crystal & space group & method & shear modulus [GPa] & Young's modulus [GPa] \\
\hline
Gd$_{3}$Sb$_{5}$O$_{12}$ & I-43m & r²SCAN & 45 & 110 \\
HfP$_{2}$S$_{6}$ & R3 & r2SCAN+rVV10 & 15 & 37 \\
Ba$_{8}$Co$_{5}$Ge$_{7}$O$_{28}$ & P1 & r2SCAN+U & 33 & 88 \\
Na$_{2}$Sr$_{4}$Zn$_{5}$Si$_{5}$ & R3m & r2SCAN+rVV10 & 38 & 87 \\
Li$_{4}$CaAl$_{2}$ & I4/mmm & r²SCAN & 21 & 51 \\
Ni$_{3}$CuZn$_{4}$ & I4/mmm & r²SCAN & 65 & 172 \\
Ta$_{2}$IrAl$_{3}$ & Cmcm & r²SCAN & 117 & 295 \\
LaYPd$_{5}$Si$_{2}$ & P4/mmm & r²SCAN & 50 & 132 \\
Ba3Sr4Ge13 & P3 & r²SCAN & 30 & 74 \\
ZnRuP$_{2}$O$_{7}$ & P2$_{1}$/c & r2SCAN+rVV10 & 63 & 166 \\
CsNbO$_{3}$ & Pbcm & r²SCAN & 9 & 23 \\
Sr$_{5}$Bi$_{2}$Sb$_{2}$ & Cmce & r2SCAN+rVV10 & 18 & 47 \\
Be$_{3}$N$_{2}$ & Ia-3 & r²SCAN & 201 & 465 \\
Hf$_{6}$Ge$_{7}$Se$_{7}$ & I4/mmm & r2SCAN+rVV10 & 65 & 160 \\
CaY$_{3}$CuAu$_{3}$GaSi$_{3}$ & P6$_{3}$/mmc & r²SCAN & 40 & 104 \\
AuInTe$_{2}$ & P-4m2 & r2SCAN+rVV10 & 14 & 39 \\
LuMgAlSiO$_{6}$ & Pc & r²SCAN & 140 & 350 \\
VCr4Ga2Ge2C3 & R3m & LDA & 96 & 247 \\
Nb18Sb11Te31 & P3m1 & r2SCAN+rVV10 & 40 & 103 \\
NdCu₄P₂ (neodymium copper phosphide) & Pnnm & LDA & 71 & 184 \\
LaAu3O6 & P21/m & r²SCAN & 37 & 96 \\
Fe3PdN & Pm-3m & r²SCAN & 51 & 141 \\
half-Heusler LiZnAs & F-43m & r²SCAN & 47 & 112 \\
MgZr$_{2}$N$_{3}$ & I4/mmm & r²SCAN & 166 & 403 \\